Computed values

According to HISS, Co substituting for As (8-fold site) in NbAs2 (C2/m) (1 in 24) has a calculated HOMO-LUMO energy gap ΔEHL of 0.026 eV.
At the mBEEF level, AlAs2Ga2N (Cm, #8) shows a DOS near EF (about ±0.2 eV) of 0.018 states/eV per atom.
According to MACE-MPA-0 (machine-learned potential), Al3As8Ga3In2 (R3m, #160) has a heat of formation of -0.35 eV atom⁻¹.
At the TM level, In3N2P (P3m1, #156) shows a DOS near EF (about ±0.4 eV) of 0.077 states/eV per atom.
At the SevenNet-0 (machine-learned potential) level, the (110) surface of Sc3Co2Pd (P4/mmm) (8.9 Å film) shows a surface energy γ of 1.21 J m⁻².
According to LDA, AlRh2Ta (P4/mmm, #123) (remark: doubtful: it includes the strain energy of another functional's geometry) has a heat of formation of -0.81 eV atom⁻¹.
At the r2SCAN level, a (110)-oriented surface of orthorhombic GePt (t_film = 6.2 Å) shows an average nearest-neighbor distance of 2.433 Å, an extent of the slab's atomic coordinates along the surface normal of 5.766 Å and a shortest interatomic distance of 2.403 Å.
According to HISS, W substituting for Mo (next to 4 S and 2 Te) in a sheet of Mo2S3Te (1 in 12) (remark: doubtful) has an ionization potential of 6.66 eV.
According to r2SCAN, Al3InO16W4 (P-1, #2) has a V/N of 10.6 A^3/atom.
At the r2SCAN level, Al substituting for Ge in HfRu2Ge (Fm-3m) (1 in 8) shows a lattice constant a of 6.218 Å, a ⟨d⟩ from the doped site to its 8 NNs of 2.695 Å and a lattice volume change on a per-atom basis of 0.152 %.
According to HSE06+BSE, Ba2SrV2O8 (R-3m) has an Eb (lowest direct exciton) of 1.988 eV, an energy of the first bright exciton of 4.106 eV and a n at 589 nm including e–h interaction of 1.986.
According to PBEsol, a Ta dopant on a Mn site (Ta(Mn)) in G-phase Al12Mn (1 in every 4 substituted) has a substitution energy E_sub of 0.52 eV.
At the MACE-MPA-0 (machine-learned potential) level, FeScSi (I4/mmm, #139) shows a lowest Γ-point phonon frequency excluding acoustic modes (imaginary reported as negative) of 154.9 cm-1.
According to HSE06, MnSn (P6/mmm, #191) has a DOS near EF (about ±0.2 eV) of 0.378 states/eV per atom, a spin polarisation in the vicinity of the Fermi level of -17.15 % and a highest spin moment of any atom of 3.868 μ_B.
At the r2SCAN level, the (11-20) surface of InAlPSb (R3m) (4.2 Å film) shows an ionization potential of 5.57 eV.
At the r2SCAN level, the (001) surface of NbPtAu (Cmcm) (9.2 Å film) shows an average nearest-neighbor distance of 2.759 Å, an extent of the slab's atomic coordinates along the surface normal of 7.552 Å and a shortest interatomic distance of 2.723 Å.
According to HSE06, a (100)-oriented surface of Ge2HfO8Sn (Imm2, #44) (t_film = 9.8 Å) has a calculated minimum direct band gap of 2.756 eV.
At the r2SCAN+SOC level, a (110)-oriented surface of fcc HRu (t_film = 8.4 Å) (remark: doubtful: it includes the strain energy of another functional's geometry) shows a surface energy γ of 2.34 J m⁻².
According to r2SCAN, a freestanding sheet of Mo2SSe3 (Pmc21, #26) (1-layer-thick film) (remark: doubtful) has an EA of 4.11 eV.
At the r2SCAN level, a Ti dopant on a Sc site (Ti(Sc)) (site 2 of 3) in InN4Sc3 (Pmmn, #59) (1 in every 12 substituted) shows a lattice constant a of 3.202 Å, a unit-cell edge length b of 4.515 Å, a c of 12.80 Å, a ⟨d⟩ from the doped site to its 6 NNs of 2.173 Å and a lattice volume change on a per-atom basis of -1.075 %.
According to HISS, a neutral Rh interstitial in La2Rh4AuAs3 (P-4m2) (30-atom cell) (remark: doubtful: the average over energy may be far from the value at the Fermi level itself, and can even change the other way) has a DOS near EF (about ±0.4 eV) of 0.335 states/eV per atom.
According to HISS, a Pb dopant on a vanadium site (Pb(V)) in Cl2IV (Amm2, #38) (1 in every 8 substituted) has a total magnetic moment per cell of 13 μ_B and a highest spin moment of any atom of 1.890 μ_B.
At the SOGGA11 level, Sr6ZrO8 (Fm-3m) shows a longitudinal acoustic velocity (polycrystalline average) of 5.444 km/s, a transverse elastic wave velocity in the polycrystal of 3.224 km/s and an elastic Debye temperature θD of 404.4 K.
According to PBEsol, neutral Se on the S site (Se(S)) (site 2 of 3) in a sheet of NbS3SeW (36-atom simulation cell) (remark: doubtful) has a work function Φ of 5.82 eV.
According to PET-OMat-S (machine-learned potential), Al2AsGaSb2 (Cm, #8) has an elastic Debye temperature θD of 291.6 K.
At the vdW-DF-cx level, Au5MgSr (I-4m2, #119) (remark: doubtful: it includes the strain energy of another functional's geometry) shows a heat of formation of -0.54 eV atom⁻¹.
According to HSE06, MnFe2Ga (Fm-3m) (remark: not the ground state) has a DOS near EF (about ±0.2 eV) of 0.354 states/eV per atom, a spin polarisation in the vicinity of the Fermi level of -21.27 % and a highest spin moment of any atom of 2.902 μ_B.
According to HSE06, a (100)-oriented surface of AgLiO4S (I-4, #82) (t_film = 7.6 Å) has an EA of 3.19 eV.
At the r2SCAN+D3(BJ)-ATM level, YGe2NbO6 (Amm2) shows an electron effective mass of 0.67 m0.
At the PBEsol level, Ga2O7V2 (C2/m, #12) shows a V/N of 11.5 A^3/atom.
According to r2SCAN, B2 MoW (Pm-3m) has a DOS near EF (about ±0.4 eV) of 0.480 states/eV per atom, a Voigt–Reuss–Hill shear modulus of 144.7 GPa, a Hill-averaged Young's modulus of 373.4 GPa, a mixing energy relative to Mo and W in the Im-3m structure of -8.995 meV per atom, a Poisson's ratio (Hill) of 0.290 and a longitudinal acoustic velocity (polycrystalline average) of 5.764 km/s.
According to r2SCAN, In substituting for Au (site 4 of 5) in Sr4Au5Ge3 (Cm) (1 in 15) has a lattice constant a of 11.18 Å, a unit-cell edge length b of 4.648 Å, a c of 11.16 Å, a ⟨d⟩ from the doped site to its 3 NNs of 2.771 Å and a lattice volume change on a per-atom basis of 0.964 %.